DFT results

The recoil ejection of Si from the surface of bare C54-TiSi2(001) (kick along the outward normal to the Si atom, which has 4 Si-Ti and 3 Si-Si bonds to the surface and is outermost, 1.57 nm² cell at 0 K, one trajectory after a recoil of 5.949 eV) was studied in r2SCAN molecular dynamics, where its sphere-integrated magnetic moment on the Si after 80.44 fs equals 0.55 Bohr magnetons, its sphere-integrated magnetic moment on the Si after 107.01 fs equals 0.58 Bohr magnetons and its sphere-integrated magnetic moment on the Si after 138.81 fs equals 0.59 Bohr magnetons.